- Sc2RuIr (P4/mmm): HSE06 computed electronic band gap 0.00 eV
- ScInN2 (I41/amd), -0.75% biaxial strain in the (001) plane: MN15 computed electronic band gap 3.88 eV